Simulation summary

DFT-PBEsol run on YbGaO3 (Pnma) finished: ρ_calc = 8.970 g cm⁻³, average distance from each atom to its closest neighbor = 2.021 angstrom, lattice parameter a = 5.519 angstrom, unit-cell edge length b = 7.477 angstrom, unit-cell parameter c = 5.217 angstrom, average of the 6 shortest interatomic distances from the Ga site = 1.987 angstrom
DFT-HSE06 run on Cd3ZnSe2Te2 (R3m) finished: calculated VBM–CBM gap = 1.17 eV
DFT-r2SCAN run on HfMnCoPt (Pmmm), on the lattice of VMnCoPt finished: total magnetic moment per atom = 0.96 Bohr magnetons per atom
DFT-r2SCAN run on HgMg₄Se₂Te₃ (No. 160), -1.6% uniaxial strain along [11-20] finished: hole effective mass (harmonic mean over directions) = 0.292 m₀, strain energy = 1.089 meV atom⁻¹, axial stress under uniaxial loading (tensile positive) = -0.701 GPa
DFT-PBEsol run on Fe₇Ge (No. 139) finished: heat of formation = -0.08 eV per atom
optB88-vdW run on Sr₄In₅La (No. 123) finished: density of states N(E) averaged over approximately EF ± 0.2 eV = 0.622 states/eV per atom
QSGW run on ScSeTe (P-1) finished: calculated direct band gap = 1.725 eV
DFT-r2SCAN run on Co₃PtNi₂ (No. 10), +0.75% uniaxial strain along [010] finished: calculated VBM–CBM gap = 0.00 eV